{"compound": "hafnium zirconium titanium telluride (HfZr₂TiTe₈)", "space_group": "P2/m", "system": "free-standing 2D crystal, 1 layer", "method": "r2SCAN+SOC", "work function [eV]": 4.92}
{"compound": "Au3Cu2In", "space_group": "Cmmm", "system": "(010) surface, 6.5 Å film", "method": "r2SCAN", "work function [eV]": 4.49}